N(CH3)3 adsorbed on the Ru(0001) surface was studied in detailed balance with unit sticking on r²SCAN+rVV10//rev-vdW-DF2 (remark: the same calculation in rev-vdW-DF2 missed its lab check on binding energies), where its log10 k_des (s⁻¹) at 200 °C equals 1.1, its log10 k_des (s⁻¹) at 300 °C equals 3.9 and its log10 k_des (s⁻¹) at 400 °C equals 5.7.
Within detailed balance with unit sticking on rev-vdW-DF2, CH3CH2CH3 adsorbed on the Co(0001) surface (remark: this method missed its lab check on binding energies) is found to have a log10 k_des (s⁻¹) at 200 °C of 11.8, a log10 k_des (s⁻¹) at 300 °C of 12.3 and a log10 k_des (s⁻¹) at 400 °C of 12.6.
atomic I adsorbed on Ir(111) was studied in detailed balance with unit sticking on rev-vdW-DF2 (remark: this method missed its lab check on binding energies), where its log10 k_des (s⁻¹) at 200 °C equals -18.6, its log10 k_des (s⁻¹) at 300 °C equals -12.9 and its log10 k_des (s⁻¹) at 400 °C equals -8.9.
Within detailed balance with unit sticking on r²SCAN+rVV10//rev-vdW-DF2, NH3 adsorbed on Si-terminated PtSi(011) (axes b < a < c) (remark: the same calculation in rev-vdW-DF2 missed its lab check on binding energies) is found to have a log10 k_des (s⁻¹) at 200 °C of 1.7, a log10 k_des (s⁻¹) at 300 °C of 4.1 and a log10 k_des (s⁻¹) at 400 °C of 5.8.
SiH4 adsorbed on the Si-terminated Mo5Si3(110) surface was studied in detailed balance with unit sticking on rev-vdW-DF2 (remark: this method missed its lab check on binding energies; some starts fell apart, so it may be short-lived), where its log10 k_des (s⁻¹) at 200 °C equals 4.3, its log10 k_des (s⁻¹) at 300 °C equals 6.2 and its log10 k_des (s⁻¹) at 400 °C equals 7.6.
TiI3 adsorbed on Si-terminated C49-TiSi2(021) (axes a < c < b) was studied in detailed balance with unit sticking on r²SCAN+rVV10//rev-vdW-DF2 (remark: the same calculation in rev-vdW-DF2 missed its lab check on binding energies), where its log10 k_des (s⁻¹) at 200 °C equals -11.2, its log10 k_des (s⁻¹) at 300 °C equals -6.1 and its log10 k_des (s⁻¹) at 400 °C equals -2.5.
Within detailed balance with unit sticking on r²SCAN+rVV10//rev-vdW-DF2, CH3CH(CH3)NC(CH3)NC(CH3)CH3 adsorbed on Co/Si-terminated CoSi(100) (remark: the same calculation in rev-vdW-DF2 missed its lab check on binding energies; the slab's lower magnetic state isn't used) is found to have a log10 k_des (s⁻¹) at 200 °C of -10.4, a log10 k_des (s⁻¹) at 300 °C of -4.9 and a log10 k_des (s⁻¹) at 400 °C of -1.0.
Within detailed balance with unit sticking on optB88-vdW//rev-vdW-DF2, AlHI2 adsorbed on Al/Ni-terminated NiAl(110) (remark: the same calculation in rev-vdW-DF2 missed its lab check on binding energies) is found to have a log10 k_des (s⁻¹) at 200 °C of -4.4, a log10 k_des (s⁻¹) at 300 °C of -0.7 and a log10 k_des (s⁻¹) at 400 °C of 1.9.